According to DFT (LDA), RbCsPb2As2 (C2/m) has a cell volume per atom of 33.5 A^3/atom.
At the MACE-MPA-0 (machine-learned potential) level, TiNb2Mo3 (Cmm2) ((100) biaxial strain, ε = +1.2%) shows a cell volume per atom of 17.0 A^3/atom.